Computed values

Formula  System  Method  Remark  Result
dissociation of adsorbed AlH2(CH3) into adsorbed AlH2 and CH3 on Al/Cu-terminated η2-CuAl(001) (axis setting b < c < a)  -  harmonic transition-state theory on rev-vdW-DF2  this method missed its lab check on barriers  decadic logarithm of the forward rate coefficient in s⁻¹ at 200 °C 4.1; decadic logarithm of the forward rate coefficient in s⁻¹ at 300 °C 5.5; decadic logarithm of the forward rate coefficient in s⁻¹ at 400 °C 6.5; common logarithm of the rate constant of the back reaction in s⁻¹ per site, at 300 °C and unit coverages 6.6; log₁₀ of the surface reaction probability per collision from the gas phase at 300 °C 0.0
N2O(ads) → N2(ads) + O(ads) on acetylacetonate-covered Ir(111) (3.1 ligands/nm²)  1.61 nm² cell, acac: acetylacetonate  harmonic transition-state theory on RPBE//rev-vdW-DF2  an adsorbed state may be short-lived; the layer has a lower arrangement that the search missed; the search may have missed a lower arrangement of the layer; the reactant is unbound in this method, so this means little  decadic logarithm of the forward rate coefficient in s⁻¹ at 200 °C 12.7; decadic logarithm of the forward rate coefficient in s⁻¹ at 300 °C 12.8; decadic logarithm of the forward rate coefficient in s⁻¹ at 400 °C 12.8
reaction MoH2(EtCp)2* → MoH2(EtCp)* + (EtCp)* on Mo(110) precovered with 9.1 H per nm²  in-plane cell area 1.75 nm²  harmonic transition-state theory on rev-vdW-DF2  this method missed its lab check on clean surfaces' barriers; an adsorbate's ring lies on the surface, and has nearly left its metal; only an estimate, as no saddle converged; may be too fast, as any rise to the separated fragments isn't counted  decadic logarithm of the forward rate coefficient in s⁻¹ at 200 °C 7.0; decadic logarithm of the forward rate coefficient in s⁻¹ at 300 °C 8.0; decadic logarithm of the forward rate coefficient in s⁻¹ at 400 °C 8.7
the reaction Hf(NH)I3* + H* → Hf(NH)I2* + HI* on Hf/N-terminated HfN(100)  -  harmonic transition-state theory on optB88-vdW//rev-vdW-DF2  the same calculation in rev-vdW-DF2 missed its lab check on barriers; freeing the products takes more than this barrier; a reactant or product has no intact minimum  common logarithm of the rate constant of the forward reaction in s⁻¹ per site, at 200 °C and unit coverages -18.5; common logarithm of the rate constant of the forward reaction in s⁻¹ per site, at 300 °C and unit coverages -13.0; common logarithm of the rate constant of the forward reaction in s⁻¹ per site, at 400 °C and unit coverages -9.1
dissociation of adsorbed CH3OH into adsorbed CH3O and H on CH2CHCH2-precovered Rh(211) (2.8 CH2CHCH2 per nm²)  in-plane cell area 1.07 nm²  harmonic transition-state theory on optB88-vdW//rev-vdW-DF2  the same calculation in rev-vdW-DF2 missed its lab check on clean surfaces' barriers  decadic logarithm of the forward rate coefficient in s⁻¹ at 200 °C 6.7; decadic logarithm of the forward rate coefficient in s⁻¹ at 300 °C 7.8; decadic logarithm of the forward rate coefficient in s⁻¹ at 400 °C 8.5; common logarithm of the rate constant of the back reaction in s⁻¹ per site, at 300 °C and unit coverages 5.0
Ru(acac)2(CO)2* → Ru(acac)(CO)2* + acac* on Ru(0001) with 23.9 B nm⁻² preadsorbed  1.59 nm² cell, acac: acetylacetonate  harmonic transition-state theory on RPBE//rev-vdW-DF2  the surface itself rearranges; the search may have missed a lower arrangement of the layer; only an estimate, as no saddle converged; may be too fast, as any rise to the separated fragments isn't counted; the reactant is unbound in this method, so this means little  decadic logarithm of the forward rate coefficient in s⁻¹ at 200 °C -12.9; decadic logarithm of the forward rate coefficient in s⁻¹ at 300 °C -8.4; decadic logarithm of the forward rate coefficient in s⁻¹ at 400 °C -5.3
the reaction Si3H8* → SiH3SiHSiH3* + H* on Si-terminated Mo3Si(110) precovered with 8.9 Si per nm²  1.35 nm² cell  harmonic transition-state theory on RPBE//rev-vdW-DF2  the barrier may be too low, as DFT didn't follow the whole path; the reactant is unbound in this method, so this means little  decadic logarithm of the forward rate coefficient in s⁻¹ at 200 °C 5.0; decadic logarithm of the forward rate coefficient in s⁻¹ at 300 °C 6.2; decadic logarithm of the forward rate coefficient in s⁻¹ at 400 °C 7.0
reaction Co(iPr-amd)2* + H* → Co(iPr-amd)* + HiPr-amd* on Si-terminated CoSi2(111)  HiPr-amd: N,N'-diisopropylacetamidine, iPr-amd: N,N'-diisopropylacetamidinate  harmonic transition-state theory on optB88-vdW//rev-vdW-DF2  the same calculation in rev-vdW-DF2 missed its lab check on barriers; the saddle is only one stage's, and another may be higher; DFT didn't follow the whole path  common logarithm of the rate constant of the forward reaction in s⁻¹ per site, at 200 °C and unit coverages -1.6; common logarithm of the rate constant of the forward reaction in s⁻¹ per site, at 300 °C and unit coverages 0.7; common logarithm of the rate constant of the forward reaction in s⁻¹ per site, at 400 °C and unit coverages 2.3; common logarithm of the rate constant of the back reaction in s⁻¹ per site, at 300 °C and unit coverages -19.5
reaction Al(C2H5)2(Cp)* → Al(C2H5)2* + (Cp)* on Al/Co-terminated CoAl(110)  -  harmonic transition-state theory on r²SCAN+rVV10//rev-vdW-DF2  the same calculation in rev-vdW-DF2 missed its lab check on barriers; an adsorbate's ring lies on the surface, and has nearly left its metal; the program warned about an electronic state; no saddle was found on the path; the slab's lower magnetic state isn't used  decadic logarithm of the forward rate coefficient in s⁻¹ at 200 °C 7.1; decadic logarithm of the forward rate coefficient in s⁻¹ at 300 °C 8.6; decadic logarithm of the forward rate coefficient in s⁻¹ at 400 °C 9.6
reaction H2* → 2 H* on Al/Sc-terminated Al3Sc(111) precovered with 16.4 Al per nm²  in-plane cell area 1.16 nm²  harmonic transition-state theory on optB88-vdW//rev-vdW-DF2  the same calculation in rev-vdW-DF2 missed its lab check on clean surfaces' barriers  decadic logarithm of the forward rate coefficient in s⁻¹ at 200 °C 1.4; decadic logarithm of the forward rate coefficient in s⁻¹ at 300 °C 2.8; decadic logarithm of the forward rate coefficient in s⁻¹ at 400 °C 3.8; log₁₀ of the surface reaction probability per collision from the gas phase at 300 °C -8.4
the reaction OH* → H* + O* on Si/Ti-terminated Ti5Si3(0001)  -  harmonic transition-state theory on r²SCAN+rVV10//rev-vdW-DF2  the same calculation in rev-vdW-DF2 missed its lab check on barriers; run without spin, with rev-vdW-DF2's change with spin added; the program warned about an electronic state  decadic logarithm of the forward rate coefficient in s⁻¹ at 200 °C 8.6; decadic logarithm of the forward rate coefficient in s⁻¹ at 300 °C 9.4; decadic logarithm of the forward rate coefficient in s⁻¹ at 400 °C 9.9
surface reaction Ru(CH3C(CH)C(CH2)CH3)(ads) → Ru(ads) + CH3C(CH)C(CH2)CH3(ads) on RuAl(110), Al/Ru-terminated  -  harmonic transition-state theory on rev-vdW-DF2  this method missed its lab check on barriers  decadic logarithm of the forward rate coefficient in s⁻¹ at 200 °C 4.7; decadic logarithm of the forward rate coefficient in s⁻¹ at 300 °C 6.1; decadic logarithm of the forward rate coefficient in s⁻¹ at 400 °C 7.1; common logarithm of the rate constant of the back reaction in s⁻¹ per site, at 300 °C and unit coverages 7.9
reaction Sc(Me-amd)(Cp)* → Sc(Me-amd)* + (Cp)* on Sc/Si-terminated ScSi(010) (axes c < a < b)  Me-amd: N,N'-dimethylacetamidinate  harmonic transition-state theory on rev-vdW-DF2  this method missed its lab check on barriers  decadic logarithm of the forward rate coefficient in s⁻¹ at 200 °C -4.7; decadic logarithm of the forward rate coefficient in s⁻¹ at 300 °C -1.6; decadic logarithm of the forward rate coefficient in s⁻¹ at 400 °C 0.6; common logarithm of the rate constant of the back reaction in s⁻¹ per site, at 300 °C and unit coverages 8.8
cyclo[CH(SiH3)CHCHCHCH](a) → Cp(a) + SiH3(a) step on a Mo5Si3(110) slab with Si termination  -  harmonic transition-state theory on optB88-vdW//rev-vdW-DF2  the same calculation in rev-vdW-DF2 missed its lab check on barriers; it probably has a faster way to split  decadic logarithm of the forward rate coefficient in s⁻¹ at 200 °C 1.9; decadic logarithm of the forward rate coefficient in s⁻¹ at 300 °C 4.0; decadic logarithm of the forward rate coefficient in s⁻¹ at 400 °C 5.5; common logarithm of the rate constant of the back reaction in s⁻¹ per site, at 300 °C and unit coverages -0.1; log₁₀ of the surface reaction probability per collision from the gas phase at 300 °C -1.2
H-transfer step AlH(N(CH3)3)* → Al(N(CH3)3)* + H* on the Al-terminated Ni2Al3(10-11) surface  -  harmonic transition-state theory on r²SCAN+rVV10//rev-vdW-DF2  the same calculation in rev-vdW-DF2 missed its lab check on barriers  decadic logarithm of the forward rate coefficient in s⁻¹ at 200 °C 9.6; decadic logarithm of the forward rate coefficient in s⁻¹ at 300 °C 10.2; decadic logarithm of the forward rate coefficient in s⁻¹ at 400 °C 10.6; common logarithm of the rate constant of the back reaction in s⁻¹ per site, at 300 °C and unit coverages 7.4
cleavage of CH2CHCH2* into CH2CHCH* and H* on the Al/Cu-terminated (101) surface of θ-phase CuAl2  -  harmonic transition-state theory on rev-vdW-DF2  this method missed its lab check on barriers; the surface itself rearranges  decadic logarithm of the forward rate coefficient in s⁻¹ at 200 °C 1.2; decadic logarithm of the forward rate coefficient in s⁻¹ at 300 °C 3.2; decadic logarithm of the forward rate coefficient in s⁻¹ at 400 °C 4.6